DFT results

Within r2SCAN+rVV10//rev-vdW-DF2, the reaction Zr(CH3)Cp2* → ZrCp2* + CH3* on Si-terminated ZrSi2(021) (axes c < a < b) (remark: the same calculation in rev-vdW-DF2 missed its lab check) is found to have an activation barrier from the adsorbed reactant of 0.65 eV.